With r²SCAN, we obtain for Zr4AgAl3 [I4/mmm] a density of states within about 0.2 eV of the Fermi level of 0.788 states/eV per atom.